Simulation summary

r2SCAN meta-GGA gives a (1 0 0)-oriented surface of Nb (slab: large) a CO adsorption energy (r2SCAN) of -3.626 eV. r2SCAN meta-GGA predicts that a (1 1 0)-oriented surface of orthorhombic NbPt2 (space group Immm) (slab: large) has a CO adsorption energy (r2SCAN) of -1.65 eV.